First-principles data

## Mg₃Ag₅ in #12
HSE03 results
DOS within ~0.2 eV of E_F: 0.264 states/eV per atom

## ScBN2 in C2/m, +2% uniaxial strain along [100]
rSCAN results
DOS within ~0.2 eV of E_F: 0.076 states/eV per atom

## VTaCS2 in P3m1
rVV10 results
DOS within ~0.2 eV of E_F: 0.309 states/eV per atom

## Ag₅Y₄Sr in #123
DFT-PBEsol results
remark: doubtful
DOS within ~0.2 eV of E_F: 0.697 states/eV per atom

## Ni₃Pt₅Fe₂ in #12, -1% [010] uniaxial strain
DFT-PBEsol results
DOS within ~0.2 eV of E_F: 1.023 states/eV per atom
near-E_F spin polarization: -34.59 %
largest on-site spin moment: 2.937 Bohr magnetons
energy relative to the unstrained structure: 0.557 meV/atom
axial stress under uniaxial loading (tensile positive): -1.335 GPa

## Al₅Rh₂Ti in #8, +1.6% [001] uniaxial strain
mBEEF results
DOS within ~0.2 eV of E_F: 0.485 states/eV per atom

## PtFeMnTi in #216, (001) in-plane biaxial strain of +1.5%
DFT-r2SCAN results
remark: doubtful
DOS within ~0.2 eV of E_F: 0.510 states/eV per atom
Fermi velocity averaged over the Fermi surface: 2.900 10⁵ m/s
near-E_F spin polarization: -6.07 %
largest on-site spin moment: 3.759 Bohr magnetons
atomic orbital magnetic moment (most magnetic element): 0.027 Bohr magnetons
energy relative to the unstrained structure: 3.214 meV/atom

## Cu₃Nb₂ in #139
DFT-PBEsol results
DOS within ~0.2 eV of E_F: 0.667 states/eV per atom